{"compound": "Sn2SbO6", "space_group": "P42/mnm", "method": "r²SCAN", "5s-projected local density of states at the Fermi level per eV per tin atom": 0.044, "5p-projected local density of states at the Fermi level per eV per tin atom": 0.048, "5s-projected local density of states at the Fermi level per eV per antimony atom": 0.76, "5p-projected local density of states at the Fermi level per eV per antimony atom": 0.013, "2p-projected local density of states at the Fermi level per eV per oxygen atom": 0.16}